DFT results

r2SCAN shifted to the HSE06 gap predicts that KThReN4 (#11) has a refractive index at 589 nm normal to the ab plane of 2.13, an index of refraction along b at a wavelength of 589 nm of 2.22 and a refractive index na at 589 nm of 2.52.
r2SCAN shifted to the HSE06 gap predicts that Na2O2 (P-62m) has a refractive index perpendicular to the c axis at 589 nm of 1.46 and a nc(589 nm) of 1.68.
r2SCAN+U shifted to the HSE06 gap gives KFeF3 (#65) a refractive index na at 589 nm of 1.52, an index of refraction along b at a wavelength of 589 nm of 1.51 and a nc(589 nm) of 1.51.
r2SCAN+rVV10 shifted to the HSE06 gap predicts that Hg3HfSe2Cl6 (#14) has a n (λ = 589 nm, E nearly ⊥ bc) of 2.20, an index of refraction at 589 nm for light polarized 8° from the c-axis of 2.31 and an index of refraction along b at a wavelength of 589 nm of 2.33.
r2SCAN+rVV10 shifted to the HSE06 gap predicts that Cs2Pm2HfTe6 (#12) has a refractive index at 589 nm normal to the ab plane of 2.71, a refractive index na at 589 nm of 3.47 and an index of refraction along b at a wavelength of 589 nm of 3.57.
r2SCAN shifted to the HSE06 gap + SOC predicts that CaPb3S4 (Cmmm) has a refractive index na at 589 nm of 3.84, an index of refraction along b at a wavelength of 589 nm of 3.92 and a nc(589 nm) of 3.81.
r2SCAN+rVV10 shifted to the HSE06 gap gives C22H17N (C2) an index of refraction at 40° to the a-axis for a wavelength of 589 nm of 1.74, an index of refraction along b at a wavelength of 589 nm of 1.95 and an index of refraction at 589 nm for light polarized 36° from the c-axis of 2.17.
r2SCAN+U shifted to the HSE06 gap predicts that SrCoF6 (C2/m) has an index of refraction at 37° to the a-axis for a wavelength of 589 nm of 1.73, an index of refraction along b at a wavelength of 589 nm of 1.77 and an index of refraction at 589 nm for light polarized 51° from the c-axis of 1.81.
r2SCAN+rVV10 shifted to the HSE06 gap predicts that C7H4IN (#14) has an index of refraction along b at a wavelength of 589 nm of 1.81, an index of refraction at 41° to the a-axis for a wavelength of 589 nm of 1.93 and an index of refraction at 589 nm for light polarized 24° from the c-axis of 2.10.
r2SCAN+rVV10 shifted to the HSE06 gap predicts that AgPd2AuF8 (#2) has an index of refraction at 37° to the b-axis for a wavelength of 589 nm of 1.60, an index of refraction at 51° to the a-axis for a wavelength of 589 nm of 1.98 and an index of refraction at 589 nm for light polarized 41° from the c-axis of 1.65.
r2SCAN+U+rVV10 shifted to the HSE06 gap gives Be2MnBr6 (#72) a refractive index na at 589 nm of 1.86, an index of refraction along b at a wavelength of 589 nm of 1.83 and a nc(589 nm) of 1.83.
r2SCAN+U+rVV10 shifted to the HSE06 gap predicts that KWCl6 (#15) has an index of refraction at 589 nm for light polarized 13° from the c-axis of 2.21, an index of refraction along b at a wavelength of 589 nm of 2.28 and an index of refraction at 19° to the a-axis for a wavelength of 589 nm of 2.47.
r2SCAN shifted to the HSE06 gap gives RbHgRu2O8 (#12) an index of refraction along b at a wavelength of 589 nm of 1.44, an index of refraction at 4° to the a-axis for a wavelength of 589 nm of 1.71 and an index of refraction at 589 nm almost perpendicular to the ab-plane of 1.98.
r2SCAN shifted to the HSE06 gap predicts that Cs2NbF6 (#63) has a refractive index na at 589 nm of 1.55, an index of refraction along b at a wavelength of 589 nm of 1.55 and a nc(589 nm) of 1.54.
r2SCAN+rVV10 shifted to the HSE06 gap gives Rb3PrTb2Se6 (#12) a refractive index at 589 nm normal to the ab plane of 2.31, an index of refraction along b at a wavelength of 589 nm of 2.47 and a refractive index na at 589 nm of 2.47.
r2SCAN+rVV10 shifted to the HSE06 gap gives Li2Hf(OH)6 (R-3) a refractive index perpendicular to the c axis at 589 nm of 1.68 and a nc(589 nm) of 1.70.
r2SCAN+U shifted to the HSE06 gap gives Cs2UBr5F (#8) a refractive index at 589 nm normal to the bc plane of 1.72, an index of refraction along b at a wavelength of 589 nm of 1.74 and a nc(589 nm) of 1.74.
r2SCAN+rVV10 shifted to the HSE06 gap gives CaGd2Te4 (#10) an index of refraction at 589 nm for light polarized 31° from the c-axis of 3.14, an index of refraction along b at a wavelength of 589 nm of 3.41 and an index of refraction at 13° to the a-axis for a wavelength of 589 nm of 3.63.
r2SCAN+rVV10 shifted to the HSE06 gap predicts that CsLaPo2 (#166) has a refractive index perpendicular to the c axis at 589 nm of 3.02 and a nc(589 nm) of 2.74.
r2SCAN shifted to the HSE06 gap gives GdYS3 (#62) a refractive index na at 589 nm of 2.88, an index of refraction along b at a wavelength of 589 nm of 2.87 and a nc(589 nm) of 2.93.
r2SCAN+rVV10 shifted to the HSE06 gap predicts that GeTe (#59) has a refractive index na at 589 nm of 4.72, an index of refraction along b at a wavelength of 589 nm of 2.60 and a nc(589 nm) of 5.73. When GeTe (distorted rock-salt, R3m) is measured, the refractive index is 6 (electronic part, low-frequency (long-wavelength) limit).
r2SCAN shifted to the HSE06 gap predicts that BaNiN3 (#12) has an index of refraction along b at a wavelength of 589 nm of 2.20, an index of refraction at 9° to the a-axis for a wavelength of 589 nm of 3.21 and an index of refraction at 589 nm almost perpendicular to the ab-plane of 3.98.
r2SCAN shifted to the HSE06 gap + SOC predicts that C4H14I6N2Pb (#14) has an index of refraction at 589 nm for light polarized 28° from the c-axis of 2.21, an index of refraction along b at a wavelength of 589 nm of 2.26 and an index of refraction at 20° to the a-axis for a wavelength of 589 nm of 2.36.
r2SCAN+U shifted to the HSE06 gap gives ZnCoGeO4 (#63) a refractive index na at 589 nm of 1.94, an index of refraction along b at a wavelength of 589 nm of 2.02 and a nc(589 nm) of 1.98.
r2SCAN+rVV10 shifted to the HSE06 gap gives BaMnSn2Se4 (Cmcm) a refractive index na at 589 nm of 4.17, an index of refraction along b at a wavelength of 589 nm of 3.94 and a nc(589 nm) of 3.70.
r2SCAN+U shifted to the HSE06 gap gives K2Mn(SO4)2·2H2O (#2) an index of refraction at 10° to the b-axis for a wavelength of 589 nm of 1.56, an index of refraction at 35° to the a-axis for a wavelength of 589 nm of 1.58 and an index of refraction at 589 nm for light polarized 16° from the c-axis of 1.58.
r2SCAN+U+rVV10 shifted to the HSE06 gap predicts that NiSbO2Cl (#11) has an index of refraction at 26° to the a-axis for a wavelength of 589 nm of 2.16, an index of refraction along b at a wavelength of 589 nm of 2.26 and an index of refraction at 589 nm for light polarized 22° from the c-axis of 2.28.
r2SCAN+rVV10 shifted to the HSE06 gap predicts that Na2LaPrS4 (#10) has a refractive index at 589 nm normal to the bc plane of 2.27, a nc(589 nm) of 2.41 and an index of refraction along b at a wavelength of 589 nm of 2.41.
r2SCAN shifted to the HSE06 gap predicts that MgZrMoO6 (#102) has a refractive index perpendicular to the c axis at 589 nm of 2.43 and a nc(589 nm) of 2.50.
r2SCAN+rVV10 shifted to the HSE06 gap predicts that Rb3LiSe2 (#72) has a refractive index na at 589 nm of 2.09, an index of refraction along b at a wavelength of 589 nm of 2.02 and a nc(589 nm) of 2.00.
r2SCAN+U shifted to the HSE06 gap predicts that Ca2YWO6 (#12) has an index of refraction at 16° to the a-axis for a wavelength of 589 nm of 2.16, an index of refraction at 10° to the b-axis for a wavelength of 589 nm of 2.19 and an index of refraction at 589 nm for light polarized 48° from the c-axis of 2.22.
r2SCAN+rVV10 shifted to the HSE06 gap gives CsUS3 (#194) a refractive index perpendicular to the c axis at 589 nm of 2.33 and a nc(589 nm) of 3.08.